According to PBEsol, KNa3C4N4 (Fmm2) (remark: doubtful: the cell and its end members may not have kept one structure) has a mixing energy relative to NaCN and KCN in the Pmmn structure of 7.423 meV per atom.
At the PET-OMAD-S (machine-learned potential) level, K3NaC4N4 (Fmm2) (remark: doubtful: the cell and its end members may not have kept one structure) shows a mixing energy relative to NaCN and KCN in the Pmmn structure of 5.699 meV per atom.